orthorhombic Ta3N5(110) on top of hexagonal BaTiSi3O9(11-20)
functional: r²SCAN+rVV10 with HSE06 band edges
valence-band edge of the film above that of the substrate: 2.42 eV
conduction-band edge of the film above that of the substrate: -0.41 eV

cubic Si(100) on top of orthorhombic SrBi2Ta2O9(100)
functional: r²SCAN+rVV10 with HSE06 band edges
valence-band edge of the film above that of the substrate: 2.07 eV
conduction-band edge of the film above that of the substrate: -0.55 eV